Calculated properties

r2SCAN meta-GGA predicts that rhombohedral K3B6O10Cl (KBOC) [R3m] has an elastic constant (C11) of 132 GPa, an elastic constant (C12) of 27.4 GPa, an elastic constant (C13) of 40.1 GPa, an elastic constant (C33) of 60.7 GPa, an elastic constant (C44) of 41.9 GPa and an elastic constant (C14) of 18.4 GPa. r2SCAN meta-GGA predicts that scheelite-type rubidium perrhenate has an elastic constant (C16) of -3.5 GPa. r2SCAN meta-GGA gives D019 MoIr3 an elastic constant (C11) of 654 GPa, an elastic constant (C12) of 217 GPa, an elastic constant (C13) of 212 GPa, an elastic constant (C33) of 710 GPa and an elastic constant (C44) of 173 GPa. r2SCAN meta-GGA gives monoclinic SrCuAs2O7 [P2_1/c] an elastic constant (C46) of -13.3 GPa.